Calculated properties

Compound	System	Method	Remark	Binary-collision lower limit on the He ion energy needed for the threshold recoil [eV]	Binary-collision lower limit on the Ne ion energy needed for the threshold recoil [eV]	Binary-collision lower limit on the Ar ion energy needed for the threshold recoil [eV]	Binary-collision lower limit on the Kr ion energy needed for the threshold recoil [eV]	Binary-collision lower limit on the Xe ion energy needed for the threshold recoil [eV]	Electron energy at which the maximum energy transfer T_max equals the threshold recoil energy [keV]
hydroxylated anatase TiO2(001), with 4.7 terminal OH per nm²	recoil ejection of H from the surface, kick along the outward normal to the H atom, which has 1 H-O bond to the surface and is outermost, 1.28 nm² cell at 0 K	r2SCAN molecular dynamics	not checked against measurements; from the kinematics of one elastic head-on hit from behind, so not a sputtering threshold	9.02	32.0	60.4	123	192	2.66
surface obtained by adding 1.2 N atoms per nm² to bare Mo(110)	recoil ejection of Mo from the surface, kick along the outward normal to the Mo atom, which has 10 Mo-Mo and 1 Mo-N bonds to the surface and lies 1.10 Å below the highest atom, 0.84 nm² cell at 0 K	r2SCAN molecular dynamics	this method missed its lab check on differences between elements' cohesive energies; it passes close to another atom; from the kinematics of one elastic head-on hit from behind, so not a sputtering threshold	61.1	16.4	11.3	9.43	9.62	314
initially bare amorphous HfO2, then with 0.8 HF per nm² added	recoil ejection of F from the surface, kick along the outward normal to the F atom, which has 1 F-Hf bond to the surface and lies 0.21 Å below the highest atom, 1.19 nm² cell at 0 K	r2SCAN molecular dynamics	not checked against measurements; the fragment may still share charge with the slab where its flight was stopped; a learned potential made the glass; from the kinematics of one elastic head-on hit from behind, so not a sputtering threshold	13.6	7.84	8.96	13.0	17.7	63.8
(111) face of germanium with one hydrogen atom bonded to each outermost atom	recoil ejection of H from the surface, kick along the outward normal to the H atom, which has 1 H-Ge bond to the surface and is outermost, 1.25 nm² cell at 0 K	r2SCAN molecular dynamics	this method missed its lab check on differences between elements' cohesive energies; from the kinematics of one elastic head-on hit from behind, so not a sputtering threshold	4.93	17.5	33.0	67.5	105	1.46
surface obtained by adding 14.2 O atoms per nm² to bare W(110)	recoil ejection of O from the surface, kick along the outward normal to the O atom, which has 3 O-W bonds to the surface and is outermost, 0.85 nm² cell at 0 K	r2SCAN molecular dynamics	this method missed its lab check on differences between elements' cohesive energies; from the kinematics of one elastic head-on hit from behind, so not a sputtering threshold	11.0	7.12	8.61	13.1	18.1	48.9
bixbyite In2O3(111) fluorinated with 3.4 bridging F per nm²	recoil ejection of F from the surface, kick along the outward normal to the F atom, which has 2 F-In bonds to the surface and is outermost, 1.78 nm² cell at 0 K	r2SCAN molecular dynamics	not checked against measurements; the fragment may still share charge with the slab where its flight was stopped; from the kinematics of one elastic head-on hit from behind, so not a sputtering threshold	8.89	5.12	5.85	8.48	11.6	42.5
HCl-modified Si(100) (1.7 HCl nm⁻² added to the bare p(2×2) buckled-dimer surface)	recoil ejection of H from the surface, kick along the outward normal to the H atom, which has 1 H-Si bond to the surface and lies 0.51 Å below the highest atom, 1.18 nm² cell at 0 K	r2SCAN molecular dynamics	this method missed its lab check on differences between elements' cohesive energies; from the kinematics of one elastic head-on hit from behind, so not a sputtering threshold	5.62	19.9	37.6	76.8	119	1.66